Calculated properties

At the MGGAC level, orthorhombic Al3BP2As2 in No. 25 shows a calculated E_gap of 1.50 eV.

At the HSE06 level, orthorhombic WGeSi in No. 22 shows a calculated E_gap of 0.00 eV.